First-principles data

PBEsol run on CaLaGa4 in F-43m finished: bulk modulus = 65 GPa
SevenNet-l3i5 (machine-learned potential) run on CrFe5Pd in R3m, rhombohedral finished: bulk modulus = 207 GPa
PET-OMat-S (machine-learned potential) run on W5Mo7 in P2/m, monoclinic finished: bulk modulus = 267 GPa
SevenNet-l3i5 (machine-learned potential) run on MnTe in I4/m (remark: doubtful: the cell is unstable against strain in DFT) finished: bulk modulus = 26 GPa [measured: MnTe (P63/mmc): bulk modulus 54 GPa]